In<sub>2</sub>S<sub>3</sub> (monolayer, structure type α-In<sub>2</sub>Se<sub>3</sub>), uniform polarization reversal at fixed lattice, starting with the fourfold metal below and sixfold above, s is the path length over all atoms
functional: r²SCAN+rVV10
remark: not checked against measurements
electrostatic potential difference at s = 2.93 Å (top vacuum minus bottom vacuum): -0.09 V
electrostatic potential difference at s = 3.41 Å (top vacuum minus bottom vacuum): 0.48 V
electrostatic potential difference at s = 3.79 Å (top vacuum minus bottom vacuum): 0.86 V
electrostatic potential difference at s = 4.27 Å (top vacuum minus bottom vacuum): 1.27 V
electrostatic potential difference at s = 4.64 Å (top vacuum minus bottom vacuum): 1.47 V
electrostatic potential difference at s = 5.04 Å (top vacuum minus bottom vacuum): 1.60 V